First-principles data

HSE06 predicts that HgPtF6 in R-3, rhombohedral has a computed band gap of 3.85 eV. HISS+SOC predicts that PtRhNiAl3 in P4mm, tetragonal (uniaxial [110] strain of -2.4%) has a density of states within about 0.2 eV of the Fermi level of 0.223 states/eV per atom, an energy relative to the unstrained cell of 4.703 meV/atom and a uniaxial stress, positive in tension of -4.414 GPa. r2SCAN gives Sc2MoS in R-3m, rhombohedral a density of states within about 0.2 eV of the Fermi level of 0.689 states/eV per atom, a mean Fermi velocity of 2.733 10⁵ m/s, a spin polarisation near the Fermi level of -5.73 % and a largest spin moment on one atom of 0.784 μB. SCAN gives a freestanding sheet of bismuth(III) oxyiodide (BiOI) an ionization energy of 6.59 eV. MEAM (force field) gives CrNi8 in I4/mmm a lowest optical phonon at the zone centre (negative if imaginary) of 176.5 cm⁻¹. HSEsol predicts that Pd2In3 in P-3m1 has a density of states within about 0.2 eV of the Fermi level of 0.249 states/eV per atom. LDA predicts that Ca2ZrO4 in I4/mmm, tetragonal has a formation energy of -3.42 eV per atom. RPA@r2SCAN predicts that Pd4Al in I4/m, tetragonal has a formation energy of -0.53 eV per atom.